Simulation summary

[r²SCAN+rVV10//rev-vdW-DF2] the reaction CH3NC(CH3)NCH* + O* → CH3NC(CH3)NC* + OH* on Ru(10-15) (remark: not checked against measurements): ΔE_rxn (species adsorbed separately) = -0.12 eV
[HSE06 on r²SCAN geometries] InGaZnO4 in the amorphous state, In atom (bonded to 6 O; 4.00 Å from the defect) at interstitial H (charge -1; as H on metal; nearest metals In at 1.7 Å, Ga at 1.9 Å, Ga at 2.9 Å, In at 3.4 Å and In at 3.5 Å) (remark: such values missed their lab check, which had only other elements; a learned potential made the glass; usually not the lowest form at this charge): ¹¹⁵In nuclear quadrupole coupling constant (C_Q) = -179 MHz
[r²SCAN+rVV10] wurtzite Al0.67Sc0.33N(0001) thin-film capacitor with its top and bottom Al(111) electrodes shorted together, 8 cation planes thick, ordered alloy with zigzag chains of the rarer cation, fcc Al strained to fit the film, abrupt single-domain model, with 1 N removed and 1 O added for each outermost cation at its top interface, polarized toward the top interface, planes counted from the interface that the polarization points away from (remark: not checked against measurements; an electrode reconstructed): mean Bader charge per cation in cation plane 7 = 2.24 e, mean Bader charge per cation in cation plane 8 = 1.40 e
[rev-vdW-DF2] reaction cyclo[CH2CHCHCHCHCH]* → C6H6* + H* on Ru/Si-terminated CsCl-type RuSi(110) (remark: this method missed its lab check): barrier height from the adsorbed reactant to the transition state = 0.78 eV